DFT results

* Ga<sub>6</sub>Al<sub>7</sub> [C2/m, no. 12]: DFT (r2SCAN) nearest neighbours (Al–Al) 2.68 Å, nearest neighbours (Ga–Al) 2.70 Å, nearest neighbours (Ga–Ga) 2.73 Å
* Rb<sub>2</sub>Ga<sub>3</sub> [I4/mmm, no. 139]: DFT (r2SCAN) electrons per atom (filled shells, Rb 4p) 6.0, band centre from the valence band top (filled shells, Rb 4p) -13.16 eV, electrons per atom (filled shells, Ga 4s) 1.2, band centre from the valence band top (filled shells, Ga 4s) -5.95 eV, electrons per atom (filled shells, Ga 4p) 2.3, band centre from the valence band top (filled shells, Ga 4p) -2.64 eV
* BaMo(BO3)2 [P-1]: r²SCAN+U Neel temperature 12 K, mean field temperature 22 K, Curie Weiss temperature -14 K, magnon bandwidth 7.0 meV, fastest magnon speed 3.5 km/s, slowest magnon speed 0.42 km/s
* Y<sub>2</sub>GeTe<sub>4</sub> [C2/m, no. 12]: hybrid DFT (HSE06) calculated least direct gap 1.47 eV, calculated band gap with spin-orbit coupling 1.13 eV, calculated least direct gap with spin-orbit coupling 1.27 eV
* BaNiRuO<sub>6</sub> [C2, no. 5]: hybrid DFT (HSE06) calculated least direct gap 1.32 eV
* Ca<sub>3</sub>Au<sub>4</sub>Sn<sub>4</sub> [Immm, no. 71]: DFT (r2SCAN) states at the Fermi level 0.37 per eV per atom
* half-Heusler HoAuSn: DFT (r2SCAN) mean Bader basin volume (Ho) 17.1 Å³, mean Bader basin volume (Au) 28.3 Å³, mean Bader basin volume (Sn) 28.4 Å³
* Co<sub>4</sub>Pd<sub>3</sub> [I4/mmm, no. 139]: DFT (r2SCAN) states at the Fermi level per eV per atom of its element (Co 3d) 0.81, states at the Fermi level per eV per atom of its element (Pd 4d) 0.45
* C<sub>2</sub>H<sub>2</sub>ClN<sub>3</sub> [Pca2<sub>1</sub>, no. 29]: hybrid DFT (HSE06) calculated least direct gap 6.07 eV, calculated band gap with spin-orbit coupling 6.00 eV
* As<sub>2</sub>SeS<sub>2</sub> [P2<sub>1</sub>/c, no. 14]: r²SCAN+rVV10 gap slope with pressure -88.5 meV/GPa, calculated gap slope with log volume 1.42 eV, calculated least direct gap slope with log volume 1.53 eV, hydrostatic bulk modulus 16.1 GPa
* TiCu<sub>2</sub>Zn<sub>2</sub> [Immm, no. 71]: DFT (r2SCAN) formation energy -0.11 eV per atom
* Pu<sub>2</sub>Br<sub>3</sub>F<sub>2</sub> [C2/m, no. 12]: r²SCAN+rVV10 electron density of states mass 9.4 m_e, effective density of conduction states at 300 K 7.2e+20 per cm³, distance to the next conduction band of its spin 0.16 eV, distance to the conduction bottom of the other spin 1.49 eV, hole mass 37 m_e, hole density of states mass 17 m_e
* BaY3F11 [P-1]: DFT (r2SCAN) nearest neighbours (Y–F) 2.22 Å, nearest neighbours (Ba–F) 2.59 Å
* Ba2Cu3F10 [C2/m]: DFT (r2SCAN) magnetisation 0.17 T
* ZrTaCr [Imma, no. 74]: DFT (r2SCAN) interband ε2 (0.5 eV) 66, interband ε2 (0.75 eV) 42, interband ε2 (1 eV) 36, interband ε2 (1.25 eV) 35, interband ε2 (1.5 eV) 40, interband ε2 (2 eV) 30
* Er<sub>3</sub>Co<sub>2</sub>Ge<sub>4</sub> [C2/m, no. 12]: DFT (r2SCAN) mean Bader basin volume (Er) 15.8 Å³, mean Bader basin volume (Co) 14.4 Å³, mean Bader basin volume (Ge) 21.8 Å³